three-step CpNiNO/O2/CH3OH thermal ALD process for Ni on a Ni(111) surface, doses: 10 Pa for 2 s then 100 Pa for 10 s then 100 Pa for 10 s, with 5 s purges by a mean-field microkinetic model on optB88-vdW//rev-vdW-DF2 (worse than guessing on published processes) (remark: this model missed its lab check; the model has no sink for the precursor's carbon, so any that stays limits growth; saturation is unsure, as dense layers rebuild the surface; self-limited growth) => net Ni growth per cycle (300 °C) 3.7 atoms/nm², net Ni growth per cycle (400 °C) 3.9 atoms/nm²